Simulation summary

Formula; Space group; Case; Method; Remark; Result
gas-phase dissociative electron attachment e⁻ + GaCl2(hmds) → GaCl(hmds)⁻ + Cl; -; hmds: bis(trimethylsilyl)amido; r2SCAN-D4//ωB97X-D3(BJ); not checked against measurements; thermodynamic threshold energy at 0 K 1.78 eV
Ni in place of one Al atom 2.9 Å below the Al-terminated NiAl(100) surface; -; -; RPBE on rescaled rev-vdW-DF2 geometries; "the same calculation in rev-vdW-DF2 missed its lab check on pure metals; the clean slab may be magnetic"; substitutional formation energy referenced to ferromagnetic solid Ni and to solid Al 0.74 eV
aqueous Al(OH)F(H2O)-NHAl(OH)2(H2O) + HF reaction (Al–N cleavage, AlN cluster model); -; 1 M etchant, 3 more waters treated explicitly, bond from the metal to the incoming group forms first; ωB97M-V/C-PCM//B3LYP-D4; "this method missed its lab check; the change with temperature is unreliable; the metal has fewer neighbors than in many solids, so may react far more easily than its film; the metal may hold too few waters; ωB97M-V's barriers on metals are below measured ones; forms with a further bridge, which can be much lower, were left out"; log10 of the pseudo-first-order Eyring rate constant per bond in s⁻¹ at 80 °C and 1 mol/L etchant 4.0
amorphous In-Zn oxide (In:Zn = 5:1); -; "In atom (with a share of the trapped electrons; neighbours O at 2.10, 2.17 and 2.24 Å; nearest metal In at 2.78 Å; 3.39 Å from the defect) at an O vacancy holding one H (charge -1; as H on metal; the missing O was bonded to 3 In; nearest metals In at 1.9 Å, In at 2.0 Å, In at 3.4 Å, In at 3.5 Å and Zn at 3.5 Å)"; LAK on r2SCAN geometries; "such values missed their lab check, which had only other elements; a learned potential made the glass; it may ionize in a larger cell; metals trap two of the electrons, and in HSE06 such forms are almost never as stable as charge +1; the sign means little, as η is near 1"; "¹¹⁵In NMR quadrupolar coupling parameter C_Q -431 MHz; electric field gradient asymmetry parameter 0.92"
zinc-blende GaP; F-43m, no. 216; interstitial Ag (Ag_i) diffusion, path: the lowest for long-range travel, charge +1; DFT-r2SCAN; "a rival form or path lies close; not checked against measurements"; "migration barrier at a hydrostatic volumetric strain of -1.5% 0.349 eV; migration barrier at a hydrostatic volumetric strain of +1.5% 0.297 eV; minimum hopping barrier among orientations at ε_biaxial = -2% in the (001) plane 0.366 eV; minimum hopping barrier among orientations at ε_biaxial = +2% in the (001) plane 0.285 eV; activation energy for migration in the most favorable orientation, uniaxially stressed along [110] to -1% strain 0.315 eV; activation energy for migration in the most favorable orientation, uniaxially stressed along [110] to +1% strain 0.297 eV"
amorphous multicomponent oxide with In, Ga and Zn cations in a mole ratio of 2:1:3; -; "O atom (bonded to 3 In; to 3 In and 1 Zn without the defect; 3.31 Å from the defect) at an O vacancy (charge +2; the missing O was bonded to 3 In and 1 Zn; nearest metals Zn at 2.1 Å, In at 2.2 Å, In at 2.4 Å, In at 2.6 Å and In at 3.5 Å)"; LAK on r2SCAN geometries; "such values missed their lab check; a learned potential made the glass; includes a lasting rearrangement of the glass"; oxygen-17 quadrupolar coupling C_Q 4.05 MHz
CH3C(O)CC(CH3)O* + H* formation from acetylacetonate (acac*) on Co/Si-terminated CoSi2(110); -; acac: acetylacetonate; harmonic transition-state theory on optB88-vdW//rev-vdW-DF2; the same calculation in rev-vdW-DF2 missed its lab check on barriers; "200 °C forward rate constant, log10(k/s⁻¹) 7.9; 300 °C forward rate constant, log10(k/s⁻¹) 8.9; 400 °C forward rate constant, log10(k/s⁻¹) 9.7"
ZrO2; Pca2_1, no. 29; Rh-on-Zr substitution, growth conditions chosen to minimise the dopant's formation energy, chemical potentials of -0.32 eV (Rh) and -8.63 eV (Zr) referenced to the elements; r2SCAN with HSE06 band edges; not checked against measurements; formation energy at the VBM for charge state -4 16.06 eV
amorphous In-Ga-Zn oxide (In:Ga:Zn = 3:1:1); -; "Zn atom (bonded to 4 O and 1 H; to 5 O without the defect; 1.79 Å from the defect) at an O vacancy holding one H (charge +1; as H on metal; the missing O was bonded to 2 In and 2 Zn; nearest metals Zn at 1.7 Å, Zn at 1.8 Å, In at 2.5 Å, In at 2.7 Å and Zn at 3.6 Å)"; LAK on r2SCAN geometries; "such values missed their lab check; a learned potential made the glass"; C_Q (e²qQ/h) of ⁶⁷Zn 18.6 MHz
wurtzite GaN; -; Pt-on-Ga substitution, charge state -1, S = 1, approximately C_3v symmetry; r2SCAN on HSE06 geometries; -; "total net spin on gallium atoms 0.09 electrons; total net spin on nitrogen atoms 0.80 electrons; total net spin on platinum atoms 1.11 electrons"
rutile SnO2; P4_2/mnm, no. 136; Ru-on-Sn substitution, charge 0, spin 1, about D2h symmetry, nucleus: Ru with 6 O at 1.98 to 2.01 Å, part of the defect and with the most spin; DFT-HSE06; "transition-metal guests' couplings missed their lab check; the orbital term is left out, and may be large"; "¹⁰¹Ru Fermi-contact hyperfine parameter 80.0 MHz; axial HFC constant b for Ru-101 (A_parallel = a + 2b) -19.2 MHz"
amorphous multicomponent oxide with In, Ga and Zn cations in a mole ratio of 3:2:1; -; "O atom (bonded to 3 In and 1 Ga; 2.94 Å from the defect) at interstitial H (charge -1; as H on metal; nearest metals In at 1.8 Å, Ga at 2.5 Å, Zn at 2.7 Å, In at 3.0 Å and Ga at 3.1 Å)"; LAK on r2SCAN geometries; "such values missed their lab check; a learned potential made the glass; usually not the lowest form at this charge"; oxygen-17 quadrupolar coupling C_Q 1.04 MHz
amorphous multicomponent oxide with In, Ga and Zn cations in a mole ratio of 10:1:1; -; "O atom (bonded to 2 In and 1 Ga; 3.15 Å from the defect) at interstitial H (charge -1; as a hydroxyl; nearest metals In at 2.4 Å, In at 2.7 Å, In at 2.8 Å, Ga at 2.9 Å and In at 3.4 Å)"; DFT-r2SCAN; "such values missed their lab check; a learned potential made the glass; the structure isn't a minimum in HSE06; it may ionize in a larger cell; metals trap two of the electrons, and in HSE06 such forms are almost never as stable as charge +1; includes a lasting rearrangement of the glass"; "oxygen-17 quadrupolar coupling C_Q 5.44 MHz; electric field gradient asymmetry parameter 0.64"
Ge-Ge bond oxidation of Ge(GeH3)2(OH)-GeH3 (germanium cluster model) by H2O2 with F⁻ in aqueous solution; -; extra explicit H2O: 3, etchant: 1 M and preassociated, oxidation: multistep; ωB97M-V/C-PCM//B3LYP-D4; this method missed its lab check; "relative Gibbs energy of the pre-reactive complex (25 °C, separated reactants as zero) 17.8 kJ/mol; ΔG(INT) vs. separated reactants (adduct, 25 °C) 61.7 kJ/mol; Gibbs free energy of TS2 (Ge–O formation, Ge–Ge and O–O cleavage, H transfer) relative to the separated reactants at 25 °C 115.6 kJ/mol; ΔG_PC relative to isolated reactants (T = 25 °C) -336.1 kJ/mol"
wurtzite AlN with O on 6.25% of the anion sites and compensating vacancies on 2.08% of the cation sites; -; (0001) film at -2% biaxial strain, Al47N45O3 cell, uniform polarization reversal through the layered hexagonal structure; DFT-r2SCAN; not checked against measurements; "ferroelectric switching barrier 568.3 meV per formula unit; energy of the switched state referenced to the as-built state, dopants staying on the same sites 0.0 meV per formula unit"
amorphous multicomponent oxide with In, Ga and Zn cations in a mole ratio of 2:1:1; -; "O atom (bonded to 3 In; to 4 In without the defect; 3.04 Å from the defect) at an O vacancy with one H 3.4 Å away (charge -1; as H on metal; the missing O was bonded to 3 In and 1 Zn; the metals nearest to the vacant site are Ga at 1.6 Å, In at 1.7 Å, In at 2.4 Å, Zn at 3.0 Å and In at 3.6 Å)"; DFT-r2SCAN; "such values missed their lab check; a learned potential made the glass; metals trap two of the electrons, and in HSE06 such forms are almost never as stable as charge +1"; "oxygen-17 quadrupolar coupling C_Q -5.36 MHz; electric field gradient asymmetry parameter 0.74"